| Compound | Space group | Method | Atomic volume [Å^3/atom] |
|---|---|---|---|
| intermetallic ZrNb2Mo | #123 | r2SCAN meta-GGA | 19 |
| ZnRu2(NH3)6Br7 | #11 | r²SCAN+rVV10 | 13 |
| intermetallic Sc12Cu6Sn | #204 | r2SCAN meta-GGA | 20 |
| AcRhPbO (actinium rhodium lead oxide) | #129 | r2SCAN meta-GGA | 22 |
| Gd3SiI3 | #214 | r²SCAN+rVV10 | 32 |
| ZrNiPt | Cmcm | r2SCAN meta-GGA | 16 |
| intermetallic CeThPt6 | #123 | r2SCAN meta-GGA | 18 |
| intermetallic HfTi3Al3 | #176 | r2SCAN meta-GGA | 17 |